First-principles data

Zn4HgSeTe4 [Cm, no. 8], pressurized to 4.5 GPa
functional: B1WC
computed band gap: 1.52 eV

GaIn3Te3Se [Cm, no. 8], ε_[010] = +0.75%, uniaxial
functional: r2SCAN
longest distance from Se to its first shell of neighbours: 3.007 Å
mean transverse strain: -0.247 %

AgAuZnSiSe4 [I-4]
functional: PET-MAD-S 1.6 (machine-learned potential)
lowest optical phonon at the zone centre (negative if imaginary): -38.35 cm⁻¹

MgGaF5 [C2/c], -3.6% biaxial strain in the (100) plane, other dimensions held
functional: r2SCAN
hole mass (harmonic mean over directions): 3.588 m_e
energy relative to the unstrained cell: 27.87 meV/atom
mean in-plane stress, positive in tension: -10.79 GPa